compound; symmetry; system; method; result
CdSnSiO5; C2/c, #15; -; DFT-r2SCAN; "shortest distance from Cd to its first shell of neighbours 2.136 Å; longest distance from Cd to its first shell of neighbours 2.472 Å"
RuOF; P3m1, #156; -; r2SCAN+rVV10+SOC; "largest spin moment on one atom 0.706 μB; largest orbital moment on one atom, in size 0.006 μB"
Sc2TeSeH2; P-6m2, #187; -; DFT-PBEsol; mean electron mass 0.20 m_e
Mg2Zn3Al; R-3m; +1.6% biaxial strain in the (0001) plane, other dimensions held; DFT-r2SCAN; lowest optical phonon at the zone centre (negative if imaginary) 71.93 cm⁻¹
TeSO6; R-3, #148; -; DFT (LDA); calculated band gap 1.6 eV
NiSn; P6_3/mmc, #194; on the lattice of PtSn; DFT-r2SCAN; "density of states within about 0.2 eV of the Fermi level 0.670 states/eV per atom; mean Fermi velocity 5.814 10⁵ m/s; largest spin moment on one atom 0.000 μB"
CsTlCuAgBr3Cl; P1, #1; -; DFT-r2SCAN; "density 4.685 g/cm³; mean distance to the nearest neighbour 2.589 Å; lattice constant a 6.879 Å; lattice constant b 6.979 Å; lattice constant c 7.097 Å; mean distance from Cu to its 2 nearest neighbours 2.178 Å"
WAg2; Immm, #71; -; PET-OMat-S (machine-learned potential); "shear modulus (Hill average) 36.27 GPa; Young's modulus (Hill average) 100.5 GPa; Poisson's ratio (Hill average) 0.386; longitudinal speed of sound in a polycrystal 3.858 km/s; transverse speed of sound in a polycrystal 1.662 km/s; elastic Debye temperature 218.1 K"